| formula | symmetry | case | theory | result |
|---|---|---|---|---|
| CoNiPtSi₆ | Imm2 | - | PW91 | density of electronic states g(E) within roughly 0.4 eV on either side of the Fermi level 0.198 states/eV per atom; alloy formation enthalpy from the Immm parent compounds CoNi₂Si₆ and CoPt₂Si₆ 11.57 meV atom⁻¹ |
| HfTiN2 | P-6m2 | neutral N vacancy, 36-atom cell | DFT (PBEsol) | density of electronic states g(E) within roughly 0.4 eV on either side of the Fermi level 0.311 states/eV per atom |